Calculated properties

Formula & Symmetry & Method & Result \\
\hline
Th$_2$NBr$_3$ & No. 12 & r2SCAN+rVV10 shifted to the HSE06 gap & refractive index at 589 nm (at 22° from a) 1.98; refractive index at 589 nm (at 52° from c) 2.49; refractive index at 589 nm (along b) 3.23 \\
CeTl$_9$Te$_6$ & No. 87 & hybrid DFT (HSE06) & theoretical band gap 0.75 eV \\
MnBiCa$_2$O$_6$ & No. 36 & r2SCAN+U & magnetic moment 0.20 μB/atom \\
ScCuCaS$_3$ & No. 62 & DFT (r2SCAN) & nearest neighbours (Cu–S) 2.27 Å; nearest neighbours (Sc–S) 2.58 Å; nearest neighbours (Ca–S) 2.84 Å \\
Fe$_2$Na$_3$SbO$_6$ & No. 12 & r2SCAN+U & gap slope with pressure 27.4 meV/GPa; theoretical gap slope with log volume -2.86 eV; theoretical least direct gap slope with log volume -2.87 eV; log moment slope with log volume 0.03; hydrostatic bulk modulus 105 GPa \\
V$_3$O$_4$F$_2$ & No. 2 & r2SCAN+U & states at the Fermi level 0.031 per eV per atom \\
C6H6BrCdNO3 & P-1 & r2SCAN+rVV10 & electron mass (at 10° from [110]) 3.1 m_e; electron mass (along [1−10]) 3.6 m_e \\
Au$_3$La$_2$Ca & No. 65 & DFT (r2SCAN) & volume 25.9 Å³/atom \\